DFT results

InSb / r²SCAN (remark: doubtful: the gap is so narrow that the bands may be crossed or inverted) / theoretical E$_g$ 0.02 eV; vs observed: band gap = 0.18 eV (sphalerite, at Γ)
trigonal AsO$_6$SbSr [P312] / HSE / theoretical E$_g$ 5.05 eV
cubic ordered Mo$_{0.5}$W$_{0.5}$V$_2$ [F$\bar{4}$3m] / HISS / theoretical E$_g$ 0.00 eV
trigonal Al$_5$GaN$_5$P [P3m1], +3% biaxial (0001) strain at constant perpendicular cell length / GGA-PBEsol / theoretical E$_g$ 0.00 eV